First-principles data

[LDA] AgInP2Se6 (P-31c), sheet, 4 layers: E_vac − E_CBM = 5.02 eV
[PBEsol] Sr2SnO4 (Cmce), (110) surface, 13.0 Å film: E_vac − E_CBM = 2.92 eV